At the r²SCAN level, Y2Ag2Sn in P2/m shows a volume of 23.7 Å³ per atom.
At the r²SCAN level, tetragonal SnCu<sub>2</sub>BeS<sub>4</sub> in #121 (remark: without LO-TO splitting) shows a highest zone-center phonon of 544 cm⁻¹.
According to PBEsol+SOC, cubic GaZr<sub>3</sub> in #221 has a density of states within about 0.2 eV of the Fermi level of 0.696 states/eV per atom and a mean Fermi velocity of 3.722 10⁵ m/s.
According to r²SCAN, Na2PbSe2O8 in R-3m has an electron effective mass of 0.57 electron masses.
According to HSE, Ba2ScSnO6 in Fm-3m (remark: doubtful: it includes the strain energy of another functional's geometry) has a formation energy of -2.52 eV per atom.
At the HSE level, cubic NiPdTiSi in #216 shows a density of states within about 0.2 eV of the Fermi level of 0.373 states/eV per atom and a mean Fermi velocity of 4.491 10⁵ m/s.
At the PET-OMat-S (machine-learned potential) level, orthorhombic GaIn<sub>4</sub>BP<sub>6</sub> in #21 shows a bulk modulus of 70 GPa.
At the r²SCAN+rVV10 level, orthorhombic Ga<sub>3</sub>AuMg<sub>2</sub> in #25 shows a volume of 18.1 Å³ per atom.
At the LDA level, KScS2 in P-3m1 shows an elastic constant C13 of 29.24 GPa, an elastic constant C33 of 123.2 GPa, an elastic constant C44 of 30.72 GPa, a Poisson's ratio (Hill average) of 0.255, a longitudinal speed of sound in a polycrystal of 6.117 km/s and a transverse speed of sound in a polycrystal of 3.507 km/s.
At the vdW-DF-C09 level, Al5In3 in Amm2 (remark: doubtful: the cell and its end members may not have kept one structure) shows an energy of mixing from Al and In in the P63/mmc structure of 143.8 meV/atom.
At the GGA-PBEsol level, cubic SnCuPdSc in #216 shows an elastic constant C44 of 67.46 GPa and a Poisson's ratio (Hill average) of 0.383.
At the MS-PBEl level, Sc8In2AlGa in Imm2, #44 shows a volume of 22.4 Å³ per atom.
At the GGA-PBEsol level, Zr8FeNiCo2 in P422 shows a longitudinal speed of sound in a polycrystal of 4.548 km/s, a transverse speed of sound in a polycrystal of 1.836 km/s and an elastic Debye temperature of 237.5 K.
At the HSE level, tetragonal Al<sub>2</sub>Pt<sub>5</sub>La in #139 shows an elastic constant C33 of 226.1 GPa, an elastic constant C44 of 58.89 GPa, a Poisson's ratio (Hill average) of 0.365, a longitudinal speed of sound in a polycrystal of 3.989 km/s, a transverse speed of sound in a polycrystal of 1.837 km/s and an elastic Debye temperature of 241.9 K.
According to GGA-PBEsol, cubic HgMgLiAs in #216 has a bulk modulus of 54 GPa.
At the LDA level, cubic GaAgCsFrF<sub>6</sub> in #216 (remark: doubtful: it includes the strain energy of another functional's geometry) shows an energy of mixing from Fr2AgGaF6 and Cs2AgGaF6 in the Fm-3m structure of 0.796 meV/atom.
At the PET-MAD-S 1.6 (machine-learned potential) level, tetragonal In<sub>2</sub>ScYN<sub>4</sub> in #111 shows a shear modulus (Hill average) of 42.71 GPa, a Young's modulus (Hill average) of 115.2 GPa, a highest zone-centre vibration of the computed cell of 603.9 cm⁻¹, an energy of mixing from YSc3N4 and YIn3N4 in the P-43m structure of -3.426 meV/atom, a Poisson's ratio (Hill average) of 0.349 and a longitudinal speed of sound in a polycrystal of 5.822 km/s.
According to SCAN, KF in Fm-3m (-1.6% biaxial strain in the (111) plane) has an energy relative to the unstrained cell of 1.907 meV/atom and a mean in-plane stress, positive in tension of -0.876 GPa.
At the MACE-MPA-0+D3(BJ) (machine-learned potential) level, cubic PdZrSrBaO<sub>6</sub> in #216 shows a volume of 13.7 Å³ per atom.
According to GGA-PBEsol, tetragonal Mg<sub>2</sub>Rb<sub>2</sub>PSb in #99 has a calculated band gap of 1.08 eV.
According to OFR2, tetragonal InPdCa<sub>2</sub> in #123 has a density of states within about 0.2 eV of the Fermi level of 0.465 states/eV per atom and a mean Fermi velocity of 6.777 10⁵ m/s.
According to HSE, trigonal LaAg<sub>2</sub>As<sub>2</sub> in #164 (remark: without LO-TO splitting) has a highest zone-center phonon of 170 cm⁻¹.
According to r²SCAN-L, antifluorite dipotassium telluride (+4.5% uniaxial strain along [001], other dimensions held) has an energy relative to the unstrained cell of 6.635 meV/atom and a uniaxial stress, positive in tension of 1.060 GPa.
At the r²SCAN level, rhombohedral Al<sub>2</sub>Ga<sub>5</sub>InP<sub>8</sub> in #160 shows a calculated band gap of 1.46 eV.